Simulation summary

[r2SCAN ΔSCF] ZnGaInO4 in No. 10, N–Sn defect pair (N(O)–Sn(Ga)), Ga and Zn ordered in rows, charge 0, on the O site with 2 Ga at 1.88 to 2.15 Å and 2 Zn at 1.97 Å, atom: Sn with 4 O at 1.99 to 2.05 Å and 1 N at 2.06 Å, part of the defect (remark: such values missed their lab check, which had only other elements): core-level Sn 3d binding-energy shift (relative to Sn on Ga's site at charge +1) = -1.01 eV, initial-state part of the Sn 3d shift (relative to Sn on Ga's site at charge +1) = -0.92 eV, final-state (screening) part of the Sn 3d shift (relative to Sn on Ga's site at charge +1) = -0.09 eV
[RPBE at r2SCAN's lattice] monoclinic ZrO2 in No. 14, Hf–H defect pair (Hf(Zr)–H(i)), charge +1, C1 symmetry, local vibrational mode: the 2nd highest of 2, a bend or wag of H across its bond to O: harmonic wavenumber = 908 cm-1
[DFT-HSE06] m-HfO2, F–vacancy defect pair (F(O)–V(O)), first O site 4-coordinate by Hf, mean 2.20 Å, second O site 3-coordinate by Hf, mean 2.08 Å, spin-only moments 1 μB (charge +2) and 0 μB (charge +1), charge +2 in a higher-lying local minimum (remark: the pair isn't bound at some charges): transition level above valence band (+2/+1) = 3.41 eV, transition level below conduction band (+2/+1) = 2.31 eV
[DFT-r2SCAN] a-InGaZnO (In:Ga:Zn = 5:1:3), O vacancy (charge +1; the missing O was bonded to 4 In; nearest metals In at 2.0 Å, In at 2.3 Å, In at 2.4 Å, In at 2.6 Å and In at 3.7 Å) (remark: not checked against measurements; a learned potential made the glass; it may ionize in a larger cell; this form is never the stable one in HSE06): standard deviation of the whole ESR pattern from In, Ga and H hyperfine splittings = 350.4 mT, standard deviation of the whole ESR pattern from In, Ga and H hyperfine splittings (without the nucleus that adds most) = 24.7 mT, participation ratio of the spin (as a share of a cell of about 170 atoms) = 0.044
[DFT (LDA)] aluminum-doped tetragonal HfO2 (space group P42/nmc) with Al on 6.25% of its cation sites and compensating vacancies on 1.56% of its O sites, film constrained in plane to the (111) net of the polar phase, biaxially strained by +2%, own lowest-energy orientation, alloy modeled by one Hf30Al2O63 SQS (remark: not checked against measurements; the tetragonal cell is distorted, and is tetragonal only on average): shortest edge of the pseudocubic cell = 5.022 Å, middle edge of the pseudocubic cell = 5.031 Å, longest edge of the pseudocubic cell = 5.170 Å
[optB88-vdW//r2SCAN+rVV10] clean TiN(100) surface, reaction [CH3O]* + Ru(PhEt)(Et-chd) → [CH3O]Ru(PhEt)* + Et-chd (Ru(PhEt)(Et-chd) = (1-ethyl-1,4-cyclohexadiene)(ethylbenzene)ruthenium) at a full inhibitor layer of trimethoxy(propyl)silane (bound by Si(nPr)(OMe)3 → SiC5H13O2* + CH3O*; 1.7 per nm²), less one molecule per cell,, A = 1.78 nm² per cell (remark: not checked against measurements; the separated products may be too high): reaction energy (from the separated reactants to the separated products) = 2.06 eV
[DFT-r2SCAN] an extra Al atom in organosilicate glass (SiCOH) with two methyl groups to three Si, Fermi level at mid-gap (remark: not checked against measurements; the glass is a bond-switching model): most stable charge state = 1 e
[DLPNO-CCSD(T)/CBS//B3LYP-D4 plus ωB97M-V/SMD solvation] CH3C(O)OOH + GeHF2(SiH3) → CH3COOH + GeF2(OH)(SiH3) (in water), undissociated solutes at 1 mol L⁻¹ in pure water, no explicit solvent molecules (remark: checked against only a few measurements): Gibbs energy of reaction at 25 °C = -394.0 kJ/mol
[r2SCAN+rVV10] 4H-SiC(0001), with one H on each top Si atom, reaction Si-H* + Hf(NMe2)4 → Si-Hf(NMe2)3* + HNMe2 (ligand exchange on a hydrogen-ended surface), A = 0.98 nm² per surface cell (remark: not checked against measurements; on the hexagonally stacked one of this polytype's two terraces): adsorption energy before reaction (negative if bound) = -0.59 eV, reaction energy (from the separated reactants to the separated products) = 0.38 eV
[HSE06 on r2SCAN geometries] a-InGaZnO (In:Ga:Zn = 3:1:1), metal with a share of the trapped electrons at an O vacancy holding one H (charge -1; with two electrons trapped on metals) (remark: such values missed their lab check, which had only other elements; a learned potential made the glass; most sites may ionize in a larger cell; some sites include a lasting rearrangement of the glass; most sites are probably less stable than at charge +1): size of the quadrupole coupling C_Q of ¹¹⁵In (mean over 10 sites where that is In) = 263 MHz, size of the quadrupole coupling C_Q of ¹¹⁵In (lowest of 10 sites where that is In) = 182 MHz, size of the quadrupole coupling C_Q of ¹¹⁵In (highest of 10 sites where that is In) = 343 MHz, scatter (1σ) of the size of the quadrupole coupling C_Q of ¹¹⁵In (over 10 sites where that is In) = 49 MHz
[DFT-r2SCAN] Mo in No. 229, freestanding 0.73 nm thick membrane with (111) surface orientation, made, 8 layers of atoms, upper face decorated with ordered fluorine adatoms (5.8 nm⁻²), J ∥ [1-21], T = 300 K (remark: not checked against measurements): ballistic conductance per width (Fermi level shifted by -0.2 eV) = 5.81 G₀/nm, ballistic conductance per width (Fermi level shifted by -0.1 eV) = 5.94 G₀/nm, ballistic conductance per width (Fermi level shifted by +0.1 eV) = 5.15 G₀/nm, ballistic conductance per width (Fermi level shifted by +0.2 eV) = 3.47 G₀/nm
[LAK on r2SCAN geometries] amorphous Ga-Zn oxide (Ga:Zn = 1:1), O vacancy (charge +1; the missing O was bonded to 1 Ga and 3 Zn; nearest metals Ga at 1.9 Å, Zn at 2.5 Å, Zn at 2.6 Å, Zn at 2.7 Å and Ga at 3.6 Å) (remark: not checked against measurements; a learned potential made the glass; this form is never the stable one in HSE06): standard deviation of the whole ESR pattern from In, Ga and H hyperfine splittings = 133.3 mT, standard deviation of the whole ESR pattern from In, Ga and H hyperfine splittings (without the nucleus that adds most) = 2.9 mT, participation ratio of the spin (as a share of a cell of about 160 atoms) = 0.026
[B2GP-PLYP-D3(BJ)//ωB97X-D3(BJ)] the gas-phase dissociative electron attachment e⁻ + ZnEt(SH) → ZnEt + SH⁻ (remark: not checked against measurements): thermochemical threshold energy at 0 K = 1.42 eV
[PBEsol ΔSCF on r2SCAN+rVV10 geometries] β-Si3N4(0001) (6.0 NH2/nm², 6.0 NH/nm²), C atom (in C6H18HfN3; bonded to 3 H and N; one of 2 alike) of the adsorbed product of the step N-Hf(NEtMe)3* + NH3 → N-Hf(NH2)(NEtMe)2* + HNEtMe (earlier: Hf(NEtMe)4 binds at N-H and loses NEtMe as HNEtMe), adsorbate coverage of 0.67 per nm² (remark: its lab check passed, but had no case like this; the product may have lower forms): core-level C 1s binding energy (from the vacuum level of the adsorbate-free surface, calibrated to one measured line) = 289.20 eV
[r2SCAN with HSE06 band edges] cubic CaF2, Ge substitutional on Ca (remark: a charge may not be stable): zero phonon line (hole capture at charge -1) = 7.99 eV, relaxation energy (hole capture at charge -1) = 2.54 eV, mean phonon energy (hole capture at charge -1) = 33 meV, lower bound on the Huang Rhys factor (hole capture at charge -1) = 77.9, classical barrier to nonradiative capture (hole capture at charge -1) = 2.93 eV, emission width at 300 K (hole capture at charge -1) = 0.91 eV
[scalar-relativistic r2SCAN] an isolated pair of neutral Kr and Lu atoms, lowest electronic state found, spin-unrestricted: net number of unpaired spins (0.35 Å apart) = 1, net number of unpaired spins (0.4 Å apart) = 1, net number of unpaired spins (0.45 Å apart) = 1, net number of unpaired spins (0.5 Å apart) = 1, net number of unpaired spins (0.6 Å apart) = 1, net number of unpaired spins (0.7 Å apart) = 1